First-principles data

| formula | symmetry | method | result |
|---|---|---|---|
| monoclinic InNa5Te3 | P2_1/c, No. 14 | r2SCANh | magnetic moment 0.00 μB/atom |
| Zr3MoSi4O16 | Pmm2 | r2SCAN | formation energy -3.13 eV/atom |